Calculated properties

Calculations on ZrSiS in P4/nmm with r2SCAN yield an electron occupation of the 4d subshell per zirconium atom of 3.0, a zirconium 4d band centre (filled states only, Fermi level at zero) of -3.81 eV, an electron occupation of the 3p subshell per silicon atom of 2.8, a silicon 3p band centre (filled states only, Fermi level at zero) of -4.11 eV, an electron occupation of the 3p subshell per sulfur atom of 4.6 and a sulfur 3p band centre (filled states only, Fermi level at zero) of -4.66 eV. With r2SCAN, we obtain for La3Rh2Si4 in C2/m, monoclinic an electron occupation of the 3p subshell per silicon atom of 2.8 and a silicon 3p band centre (filled states only, Fermi level at zero) of -2.88 eV. Calculations on CdPSbSn in I2_12_12_1, orthorhombic with r²SCAN+rVV10 yield an electron occupation of the 4d subshell per cadmium atom of 10, a band center ε_4d − E_VBM of occupied Cd states of -8.75 eV, an electron occupation of the 5s subshell per tin atom of 1.3, a band center ε_5s − E_VBM of occupied Sn states of -8.22 eV, an electron occupation of the 5p subshell per tin atom of 2.3 and an electron occupation of the 5s subshell per antimony atom of 1.7. With r²SCAN+rVV10, we obtain for CsZnAlAs2 in Cmme an electron occupation of the 5p subshell per cesium atom of 6.0, a band center ε_5p − E_VBM of occupied Cs states of -8.85 eV, an electron occupation of the 3d subshell per zinc atom of 10, a band center ε_3d − E_VBM of occupied Zn states of -7.10 eV, an electron occupation of the 3p subshell per aluminum atom of 1.9 and an electron occupation of the 4s subshell per arsenic atom of 1.7. With r2SCAN, we obtain for MgSe8Zr4 in C2/m, monoclinic an electron occupation of the 4d subshell per zirconium atom of 2.8, an electron occupation of the 4p subshell per selenium atom of 4.6 and a selenium 4p band centre (filled states only, Fermi level at zero) of -3.68 eV. Calculations on Cu5PSn in P4/mmm, tetragonal with r2SCAN yield an electron occupation of the 3d subshell per copper atom of 9.7, a copper 3d band centre (filled states only, Fermi level at zero) of -3.48 eV, an electron occupation of the 5s subshell per tin atom of 1.5, a tin 5s band centre (filled states only, Fermi level at zero) of -8.32 eV, an electron occupation of the 5p subshell per tin atom of 3.5 and a tin 5p band centre (filled states only, Fermi level at zero) of -3.95 eV. With r²SCAN+U, we obtain for CrF6Ti in P-1, triclinic an electron occupation of the 3d subshell per chromium atom of 3.8, a band center ε_3d − E_VBM of occupied Cr states of -4.17 eV, an electron occupation of the 3d subshell per titanium atom of 1.9, a band center ε_3d − E_VBM of occupied Ti states of -3.68 eV, an electron occupation of the 2p subshell per fluorine atom of 5.6 and a band center ε_2p − E_VBM of occupied F states of -5.88 eV. Calculations on Sr4Mg3Ga2 in C2/m with r2SCAN yield an electron occupation of the 4s subshell per gallium atom of 1.7, a gallium 4s band centre (filled states only, Fermi level at zero) of -5.87 eV, an electron occupation of the 4p subshell per gallium atom of 3.5 and a gallium 4p band centre (filled states only, Fermi level at zero) of -1.53 eV. With r2SCAN, we obtain for Ag5AlAu4 in P-1, triclinic an electron occupation of the 4d subshell per silver atom of 9.9, a silver 4d band centre (filled states only, Fermi level at zero) of -4.83 eV, an electron occupation of the 5d subshell per gold atom of 9.7, a gold 5d band centre (filled states only, Fermi level at zero) of -4.61 eV, an electron occupation of the 3p subshell per aluminum atom of 2.6 and an aluminum 3p band centre (filled states only, Fermi level at zero) of -3.96 eV. Calculations on CuO6RuSr in C2, monoclinic with r²SCAN+U yield an electron occupation of the 3d subshell per copper atom of 9.0, a band center ε_3d − E_VBM of occupied Cu states of -4.32 eV, an electron occupation of the 4d subshell per ruthenium atom of 5.2, a band center ε_4d − E_VBM of occupied Ru states of -5.66 eV, an electron occupation of the 2p subshell per oxygen atom of 4.8 and a band center ε_2p − E_VBM of occupied O states of -3.10 eV. Calculations on CaMg3Pt2 in C2/m with r2SCAN yield an electron occupation of the 5d subshell per platinum atom of 9.6 and a platinum 5d band centre (filled states only, Fermi level at zero) of -3.12 eV. Calculations on NaNb4O17P2Tl3 in Ama2, orthorhombic with r2SCAN yield an electron occupation of the 6s subshell per thallium atom of 1.9, a band center ε_6s − E_VBM of occupied Tl states of -2.20 eV, an electron occupation of the 6p subshell per thallium atom of 0.5, a band center ε_6p − E_VBM of occupied Tl states of -2.70 eV, an electron occupation of the 4d subshell per niobium atom of 2.5 and a band center ε_4d − E_VBM of occupied Nb states of -3.71 eV. With r²SCAN+rVV10, we obtain for KS3SiTl in C2/m, monoclinic an electron occupation of the 3p subshell per sulfur atom of 4.7 and a band center ε_3p − E_VBM of occupied S states of -2.23 eV. With r²SCAN+rVV10, we obtain for C12H11N5O in P2_1, monoclinic an electron occupation of the 2p subshell per nitrogen atom of 3.5 and a band center ε_2p − E_VBM of occupied N states of -4.62 eV. With r2SCAN, we obtain for FeN3Sr in Cmcm, orthorhombic an electron occupation of the 3d subshell per iron atom of 6.2, a band center ε_3d − E_VBM of occupied Fe states of -3.56 eV, an electron occupation of the 2p subshell per nitrogen atom of 3.8 and a band center ε_2p − E_VBM of occupied N states of -5.21 eV. With r2SCAN, we obtain for CGeMn3 in I4/mcm, tetragonal an electron occupation of the 3d subshell per manganese atom of 5.7, a manganese 3d band centre (filled states only, Fermi level at zero) of -2.60 eV, an electron occupation of the 4s subshell per germanium atom of 1.5, a germanium 4s band centre (filled states only, Fermi level at zero) of -9.59 eV, an electron occupation of the 4p subshell per germanium atom of 3.2 and a germanium 4p band centre (filled states only, Fermi level at zero) of -3.82 eV.